First-principles data

r²SCAN+rVV10 run on a-SiO2 with an OH site density of 4.1 sites/nm², reaction O-H* + EtI → O-C2H5* + HI (EtI = iodoethane), 1.45 nm² surface unit cell (remark: one patch of a glass that a learned potential made; the slab has a lower form) finished: H–I separation at the saddle point for the bond that forms = 2.37 Å, C–O separation at the saddle point for the bond that forms = 2.37 Å, dTS(O–H) of the bond cleaved in the reaction = 0.99 Å, dTS(C–I) of the bond cleaved in the reaction = 3.26 Å, lower bound on the imaginary frequency of the transition state = 308 cm^-1, zero-point energy correction to the transition-state energy relative to the separated reactants = -0.06 eV